LAK with a full core hole on r2SCAN geometries run on amorphous In-Ga-Zn oxide (In:Ga:Zn = 1:1:2), O atom (neighbours Ga at 1.92 Å (which has 4 O), Zn at 1.97 Å (4 O), Zn at 1.99 Å (4 O), Zn at 2.05 Å (4 O); 2.48 Å from the defect) at an O vacancy (charge +2; the missing O was bonded to 1 In and 3 Zn; nearest metals Zn at 2.0 Å, Zn at 2.0 Å, Zn at 2.3 Å, In at 2.4 Å and In at 3.3 Å), 1 eV broadening, energy scale calibrated to ZnO's measured peak (remark: such values missed their lab check; a learned potential made the glass; includes a lasting rearrangement of the glass) finished: O K-edge absorption onset at a cross section of 0.25 Mb = 532.42 eV, absorption-weighted mean photon energy ⟨E⟩ at the O K edge from 528 to 548 eV = 538.43 eV, 1st peak energy in O K-XANES (of 3 peaks) = 535.9 eV, photon energy of O K-edge absorption peak 2 of 3 = 537.7 eV, O K-edge XANES peak position (peak 3 of 3) = 544.3 eV
r2SCAN with half a core hole run on amorphous gallium zinc oxide with an atomic Ga:Zn ratio of 1:2, O atom (neighbours Ga at 1.91 Å (which has 4 O), Zn at 2.00 Å (4 O), Zn at 2.00 Å (4 O), Zn at 2.04 Å (4 O)), defect-free, melt-quenched sample 5, broadened by 1 eV, energy scale aligned to the experimental peak of ZnO (remark: such values missed their lab check; a learned potential made the glass) finished: O K-edge absorption onset at a cross section of 0.25 Mb = 532.54 eV, absorption-weighted mean photon energy ⟨E⟩ at the O K edge from 528 to 548 eV = 539.09 eV, 1st peak energy in O K-XANES (of 3 peaks) = 534.5 eV, photon energy of O K-edge absorption peak 2 of 3 = 536.3 eV, O K-edge XANES peak position (peak 3 of 3) = 539.2 eV